DFT results

| Formula | Symmetry | Theory | Remark | Mixing energy relative to PbSnSSe and PbSnSTe in the R-3m structure [meV atom⁻¹] |
|---|---|---|---|---|
| Sn4Pb4S4TeSe3 | Cm | N12 | doubtful: the cells may differ in a second way, such as a distortion that only some of them made, so their differences needn't come from the stated change | -0.198 |